Computed values

At the PET-OMAD-S (machine-learned potential) level, ScAu$_{2}$Zn$_{2}$Ga (P$\bar{3}$m1, no. 164) shows a cell volume per atom of 16.6 Å³/atom.